Simulation summary

Crystal; Space group; Case; Theory; Remark; Result
O′3-type Na₃SbCo₂O₆; -; (0 1 0) face, 9.1-Å-thick slab; hybrid DFT (HSE06); -; E_vac − E_VBM 5.00 eV
KIrF6; R-3m; (11-20) surface, 11.4 Å film; HISS; -; maximum site-projected spin moment 1.177 Bohr magnetons
hexagonal LiBaP; P6₃/mmc; (112̄0) face, 11.2-Å-thick slab; WC; -; E_vac − E_VBM 3.00 eV
tetragonal PdIn₂; I4/mcm; -; DFT-PBEsol; without LO-TO splitting; maximum zone-center phonon frequency (no LO-TO splitting) 208 1/cm
MoPt6Ni5; Cmmm; Fe substituting for Pt (next to 2 Mo, 6 Ni and 4 Pt), 1 in 18; DFT (r2SCAN); -; "DOS near EF (about ±0.4 eV) 0.912 states/eV per atom; DOS spin polarization near EF -42.89 %; net μ_spin per cell 14.88 Bohr magnetons; maximum site-projected spin moment 3.172 Bohr magnetons"
rhombohedral Ir₄Ni; R3̄m; silver at the nickel position, site fraction 1/7; DFT (LDA); doubtful: it includes the strain energy of another functional's geometry; substitution energy E_sub 0.91 eV
rhombohedral Hf₂InN; R3̄m; arsenic at the nitrogen position, site fraction 1/7; optB86b-vdW; doubtful: it includes the strain energy of another functional's geometry; substitution energy E_sub 3.97 eV
SrHgO₂; -; (112̄0) surface slab, approximately 12 Å thick, with Mg on the outermost Hg sites; hybrid DFT (HSE06); -; E_vac − E_VBM 5.21 eV
SrSn₂Ge₂; -; (112̄0) surface slab, thickness ≈ 10 Å, indices referred to the ordered cell; SOGGA; -; WF 3.77 eV
Sr2MnSi2O7; P-421m; neutral O vacancy (site 1 of 3), 48-atom cell; HSE12s; -; "theoretical maximum bandgap in the neighbourhood of the Fermi energy 4.566 eV; theoretical HOMO-LUMO gap 4.566 eV; net μ_spin per cell 20 Bohr magnetons; maximum site-projected spin moment 4.322 Bohr magnetons"
Hf3Zr3NbN8; R-3m; neutral Hf interstitial, 30-atom cell, from the pure elements; PET-OMat-S (machine-learned potential); -; ΔEf -3.23 eV
monoclinic VAlO₃; P2₁/m; (1 1 0) face, 10.4-Å-thick slab; hybrid DFT (HSE06); not the ground state; maximum site-projected spin moment 1.664 Bohr magnetons
tetragonal CsLiHgSe₂; I4̄m2; -; N12; -; "harmonic average of the effective mass of holes over crystal directions 0.431 m_0; arithmetic mean of the Voigt and Reuss shear moduli 12.56 GPa; VRH Young's modulus 31.55 GPa; Poisson's ratio (Voigt–Reuss–Hill average) 0.256; isotropic aggregate VP 2.571 km s⁻¹; speed of sound (shear waves, polycrystal) 1.472 km s⁻¹"
orthorhombic perovskite NaCoF₃; -; (1 0 0) face, 11.2-Å-thick slab; HISS; "not the ground state; doubtful: it includes the strain energy of another functional's geometry"; E_surf 0.57 J m⁻²
rhombohedral Mg₄NiCu₂; R3̄m; -; hybrid DFT (HSE06); -; DOS near EF (about ±0.2 eV) 0.349 states/eV per atom
monoclinic In₂Au₂Sn; P2₁/m; (0 1 0) face, 7.1-Å-thick slab; DFT (r2SCAN); -; WF 4.41 eV
monoclinic YScGa₂N₄; P2/m; neutral nitrogen-site vacancy (next to 3 Ga, 1 Sc and 2 Y), 32-atom supercell, elemental reference states; DFT (LDA); doubtful: it includes the strain energy of another functional's geometry; ΔEf 3.06 eV
cubic Mg₈SiGe₃; Pm3̄m; -; DFT (r2SCAN); -; compression modulus 57 GPa
tetragonal Cd₄HgTe₅; I4̄m2; -; Stillinger-Weber (force field); -; frequency of the lowest Γ-point optical mode (negative values denote imaginary frequencies) 36.20 1/cm
tetragonal Y₅Bi₄Te; I4/m; (1 0 0) face, 9.8-Å-thick slab; hybrid DFT (HSE06); -; theoretical VBM–CBM gap 0.00 eV
rhombohedral PtAg₂Cu₄; R3m; (112̄0) face, 5.4-Å-thick slab; N12; doubtful: it includes the strain energy of another functional's geometry; E_surf 1.45 J m⁻²
cubic Hf₃ZrTi₄Mn₄Ru₄; P4̄3m; -; DFT-PBEsol; -; volume per atom 14.7 Å^3/atom
trigonal BaSrS₂O₈; P3̄m1; chlorine at the oxygen position (1-fold site), site fraction 1/24; rMS-RPBEl; -; "net μ_spin per cell 1 Bohr magnetons; maximum site-projected spin moment 0.264 Bohr magnetons"
InAu2Sb; P4/mmm; (110) surface, 8.4 Å film; DFT (r2SCAN); -; "mean nearest-neighbour distance 2.798 angstrom; film thickness (nucleus to nucleus) 5.818 angstrom; minimum atomic pair distance r_min 2.720 angstrom"